Computed values

Compound; System; Method; Remark; Transition-state energy (relative to the separated reactants) [eV]; Activation barrier (from the adsorbed state) [eV]; Reaction energy (from the separated reactants to the adsorbed products) [eV]; Reaction energy (from the separated reactants to the separated products) [eV]
amorphous SiO₂ with 4.1×10¹⁴ OH/cm²; "reaction O-[C3H9Si]* + AlMe3 → O-AlMe2* + [C3H9Si]Me (AlMe3 = trimethylaluminium) at a full inhibitor layer of (dimethylamino)trimethylsilane (bound by SiMe3(NMe2) + H* → SiC3H9* + C2H7N; 2.8 per nm²), 1.45 nm² cell"; HSE06-D3(BJ)//r2SCAN+rVV10; "not checked against measurements; one patch of a glass that a learned potential made; the slab has a lower form"; 1.19; 1.81; -0.93; -0.59